Simulation summary

| Compound | Functional | Remark | Energy of the surface-bond-breaking configuration relative to the lowest-energy intact configuration [eV] |
|---|---|---|---|
| a 6-atom Rh cluster on Si(111), with one CH3 on each top Si atom | r2SCAN+rVV10 | this method missed its lab check; reactions weren't searched for, so a lower one may exist | 14.17 |
| W_3/SiO$_2$(101) (α-cristobalite, 4.9 Si-CH$_3$ nm⁻²) | r2SCAN+rVV10 | this method missed its lab check; reactions weren't searched for, so a lower one may exist | -1.48 |
| Al cluster with 4 atoms on θ-TaN(0001), the next N sites being fully occupied by NH | GGA-PBEsol | an idealized termination; the same calculation in r2SCAN+rVV10 missed its lab check; reactions weren't searched for, so a lower one may exist | -2.22 |